Calculated properties

Mn3CuAs2 in P4mm / PBEsol / net magnetic moment: 1.1 μB per atom
TiMo2SnS8 in C2/m, (001)-plane biaxial strain: -0.8% / PBE / volume: 21 Å³ per atom
TaW2Mo2C5 in P3m1, under 1.5 GPa pressure / PBE / volume: 11 Å³ per atom
NbRuCo in Imma / PET-OMat-S (machine-learned potential) / bulk modulus: 232 GPa
CsSnBrI2 perovskite in P4/mmm, (001)-plane biaxial strain: -0.75% / PET-OMAD-S (machine-learned potential) / energy relative to the unstrained cell: 0.724 meV/atom / mean in-plane stress, positive in tension: -0.365 GPa
WMoN2 in P3m1, +3% biaxial strain in the (0001) plane / PET-OMat-S (machine-learned potential) / energy relative to the unstrained cell: 38.80 meV/atom / mean in-plane stress, positive in tension: 18.91 GPa
Ti2CoAl in P4/mmm / MACE-MPA-0 (machine-learned potential) / elastic constant C44: 89.73 GPa / Poisson's ratio (Hill average): 0.360 / longitudinal speed of sound in a polycrystal: 6.104 km/s / transverse speed of sound in a polycrystal: 2.851 km/s / elastic Debye temperature: 392.6 K
AuAg in Pm-3m / PBE+SOC (remark: doubtful) / mean Fermi velocity: 11.01 10⁵ m/s